First-principles data

BiGeTaO6 [P312] by r²SCAN+rVV10 → ρ 8.18 g cm⁻³, formation energy with respect to competing phases 66 meV atom⁻¹, energy of cohesion 5.78 eV per atom
BaIrZn4 [Cmcm, No. 63] by r2SCAN → ρ 8.34 g cm⁻³, formation energy with respect to competing phases -34 meV atom⁻¹, energy of cohesion 2.78 eV per atom, electronic density of states at the Fermi level N(E_F) 0.43 per eV per atom
Li3NiMn4O8 [R-3m, No. 166] by r²SCAN+rVV10 → ρ 4.82 g cm⁻³, energy of cohesion 4.90 eV per atom
Zn2SiS4 [I-42m, No. 121] by r2SCAN → ρ 3.29 g cm⁻³, formation energy with respect to competing phases 4 meV atom⁻¹, energy of cohesion 3.66 eV per atom